With rev-vdW-DF2, we obtain for the band of the O-H stretch of hydrogen-bonded OH bonded to Si (the higher in wavenumber of 2 such; one mode per cell) at the reacting site after the step Hf-O-H* + GaMe3 → Hf-O-GaMe2* + CH4 (earlier: HfCl4 binds at O-H and loses Cl as HCl, then H2O replaces the grafted group's Cl with OH, releasing HCl (three times)) on α-cristobalite SiO2(101) with 4.9 single silanols per nm² (1.6 nm² cell) (remark: not checked against measurements; the product may have lower forms) an IR intensity per cell with the field normal to the surface of 180 km/mol.